First-principles data

With r2SCAN+D4, we obtain for sulfur on the oxygen site (next to 6 Sr) in cubic ordered Sr0.75Ca0.25O in Pm-3m, cubic (1 out of 16) a substitutional energy of 2.96 eV. Calculations on gallium on the gold site in cubic CaAu2In in Fm-3m, cubic (1 out of 16) with rMS-RPBEl (remark: doubtful: it includes the strain energy of another functional's geometry) yield a substitutional energy of 0.63 eV. Calculations on Cd substituting for Cu in La2Cu2O5 in Pbam (1 in 8) with TM (remark: doubtful: it includes the strain energy of another functional's geometry) yield a substitutional energy of 0.23 eV. With PET-OMAD-S+D3(BJ) (machine-learned potential), we obtain for Au substituting for Cd (site 3 of 4) in Cd4Zn2S3Te3 in P1 (1 in 8) a substitutional energy of 1.70 eV. With HSE06, we obtain for antimony on the tellurium site (site 3 of 3) in monoclinic Cu2SiTe3 in Cc, monoclinic (1 out of 18) a substitutional energy of 1.35 eV. Calculations on aluminum on the magnesium site in hexagonal Ca5Mg in P-6m2, hexagonal (1 out of 4) with PET-OMat-S (machine-learned potential) yield a substitutional energy of -0.32 eV. With vdW-DF-C09, we obtain for As substituting for Se (site 1 of 4) in Sn3Ge5Se5Te3 in Cm (1 in 10) (remark: doubtful: it includes the strain energy of another functional's geometry) a substitutional energy of 1.43 eV. With HSE06, we obtain for P substituting for Ru in RuAl2 in Fddd (1 in 8) a substitutional energy of 5.03 eV.